DFT results

Within HSE06 hybrid DFT, monoclinic Al₁₀Ge₂O₁₉ (#6) is found to have a theoretical min. direct gap of 4.34 eV. tetragonal Ag₂CuAsS₄ (#82) was studied in HSE06 hybrid DFT, where its theoretical min. direct gap equals 1.35 eV and its theoretical Eg (with SOC) equals 1.34 eV. Within HSE06 hybrid DFT, Cu3TaTe4 (P-43m) is found to have a theoretical min. direct gap of 2.32 eV, a theoretical Eg (with SOC) of 1.74 eV, a crystallographic density Dx of 6.69 g/cm^3 and a signed distance to the hull of all other phases (positive above) of -100 meV per atom. Within HSE06 hybrid DFT, B-type Y₂O₃ is found to have a theoretical min. direct gap of 5.84 eV, a theoretical Eg (with SOC) of 5.62 eV, a crystallographic density Dx of 5.49 g/cm^3 and a signed distance to the hull of all other phases (positive above) of 48 meV per atom. When it is measured, the density is 5.43 g/cm³ (monoclinic). When Y2O3 (Ia-3) is measured, the band gap is 5.6 eV (approximate value). trigonal Ge₃TeSe₂ (#156) was studied in HSE06 hybrid DFT, where its theoretical min. direct gap equals 0.82 eV and its theoretical Eg (with SOC) equals 0.57 eV. Within HSE06 hybrid DFT, trigonal InSiTe₃ (#162) is found to have a theoretical min. direct gap of 1.19 eV. Within HSE06 hybrid DFT, weberite-type La₃TaO₇ is found to have a theoretical min. direct gap of 5.13 eV. When it is measured, the band gap is 4.6 eV (orthorhombic weberite). monoclinic BeSnAsP (#9) was studied in HSE06 hybrid DFT, where its theoretical min. direct gap equals 1.55 eV. Within PBE0, rhombohedral MgPdF₆ (#148) is found to have a theoretical min. direct gap of 5.06 eV, a crystallographic density Dx of 4.02 g/cm^3 and a signed distance to the hull of all other phases (positive above) of -82 meV per atom. In experiments on it, the density is 4.21 g/cm³ (LiSbF6 type, X-ray). orthorhombic RbGd₂AgS₄ (#63) was studied in HSE06 hybrid DFT, where its theoretical min. direct gap equals 2.36 eV and its theoretical Eg (with SOC) equals 2.24 eV. Within HSE06 hybrid DFT, tetragonal Cu₂BeGeS₄ (#82) is found to have a theoretical min. direct gap of 2.45 eV, a theoretical Eg (with SOC) of 2.35 eV, a crystallographic density Dx of 4.03 g/cm^3 and a signed distance to the hull of all other phases (positive above) of -13 meV per atom. Within HSE06 hybrid DFT, tetragonal TlCl₂ (#88) is found to have a theoretical min. direct gap of 3.09 eV and a theoretical Eg (with SOC) of 2.97 eV. tetragonal Ag₂CuPS₄ (#82) was studied in HSE06 hybrid DFT, where its theoretical min. direct gap equals 2.48 eV and its theoretical Eg (with SOC) equals 2.32 eV. cubic La₂Pd₂O₇ (#227) was studied in HSE06 hybrid DFT, where its theoretical min. direct gap equals 2.58 eV, its theoretical Eg (with SOC) equals 2.07 eV, its crystallographic density Dx equals 7.02 g/cm^3 and its signed distance to the hull of all other phases (positive above) equals 46 meV per atom. Within HSE06+D3, monoclinic Cu₂TeSe₃ (#9) is found to have a theoretical min. direct gap of 1.61 eV, a theoretical Eg (with SOC) of 1.10 eV, a crystallographic density Dx of 6.27 g/cm^3 and a signed distance to the hull of all other phases (positive above) of 9 meV per atom. Within HSE06 hybrid DFT, Zn2SnO4 (Pnma) is found to have a theoretical min. direct gap of 2.83 eV and a theoretical Eg (with SOC) of 2.83 eV. Within HSE06 hybrid DFT, AgZnGaSe3 (I-42d) is found to have a theoretical min. direct gap of 1.58 eV. orthorhombic NaWO₂(AsO₄) (#33) was studied in HSE06 hybrid DFT, where its theoretical min. direct gap equals 4.78 eV. hexagonal BaCa₂Ga₆O₁₂ (#174) was studied in HSE06 hybrid DFT, where its theoretical min. direct gap equals 4.90 eV, its theoretical Eg (with SOC) equals 4.88 eV, its crystallographic density Dx equals 6.07 g/cm^3 and its signed distance to the hull of all other phases (positive above) equals 120 meV per atom. orthorhombic CsHgScTe₃ (#63) was studied in HSE06 hybrid DFT, where its theoretical min. direct gap equals 1.49 eV and its theoretical Eg (with SOC) equals 1.24 eV. Within HSE06 hybrid DFT, tetragonal CaLa₂S₂F₄ (#139) is found to have a theoretical min. direct gap of 2.66 eV. triclinic NaSrCaSi₄O₁₀F (#2) was studied in HSE06 hybrid DFT, where its theoretical min. direct gap equals 6.72 eV. tetragonal SrSmAlO₄ (#107) was studied in HSE06 hybrid DFT (remark: 4f levels left out), where its theoretical min. direct gap equals 5.21 eV and its theoretical Eg (with SOC) equals 4.93 eV. monoclinic HAs₃O₆ (#14) was studied in HSE06 hybrid DFT, where its theoretical min. direct gap equals 5.47 eV, its theoretical Eg (with SOC) equals 5.46 eV, its crystallographic density Dx equals 3.34 g/cm^3 and its signed distance to the hull of all other phases (positive above) equals -18 meV per atom.